Simulation summary

Within HISS, tetragonal VPd2Ag (space group P4/mmm) is found to have a lowest optical phonon at the zone centre (negative if imaginary) of 88.75 cm⁻¹. hexagonal InBiO2 (space group P63/mmc) (-1.2% biaxial strain in the (11-20) plane) was studied in PBEsol, where its lowest optical phonon at the zone centre (negative if imaginary) equals 31.61 cm⁻¹. Within SevenNet-l3i5 (machine-learned potential), anti-NiAs-type NbN (-1.6% uniaxial strain along [0001]) is found to have a lowest optical phonon at the zone centre (negative if imaginary) of 151.9 cm⁻¹. Within LDA, orthorhombic MgHgTe2 (space group Pmn21) is found to have a lowest optical phonon at the zone centre (negative if imaginary) of 21.23 cm⁻¹.